sapphire (Al2O3), Mo in an interstitial position (Mo_i), net magnetization 3 μB (q = +3), 2 μB (q = +2) by HISS (remark: the same atoms are lower as another defect; such barriers missed their lab check, and real ones can be far lower) → ΔEb for hole capture, q = +2 (classical, from potential energy curves along the configuration coordinate) 0.89 eV, Marcus barrier for hole capture in charge state +2 0.78 eV